NbOCl₂ (niobium oxide dichloride) (space group C2, #5), oxygen-site vacancy; the study of a defect in HSE06 (with r2SCAN+rVV10's lattice and size correction); ΔE between deepest V_O level and nearest band edge (HSE06): 0.79 eV; HSE06 donor charge transition level below the conduction band minimum: 0.48 eV